formula	symmetry	system	functional	remark	result
Mg4GeSiO8	No. 156	uniaxial strain ε = +0.8% along [0001]	DFT (PBEsol)	-	electron effective mass 0.41 electron masses
BaCaTi2O6	No. 123	-	DFT (r2SCAN)	-	formation energy -3.44 eV per atom
ZrMoN2	No. 187	-	MACE-MPA-0 (machine-learned potential)	-	elastic constant C44 95.56 GPa; Poisson's ratio (Hill average) 0.332; longitudinal speed of sound in a polycrystal 7.739 km/s; transverse speed of sound in a polycrystal 3.885 km/s; elastic Debye temperature 579.3 K
PtAgCuTa	Pmmm	-	DFT (r2SCAN)	doubtful: it includes the strain energy of another functional's geometry	formation energy 0.02 eV per atom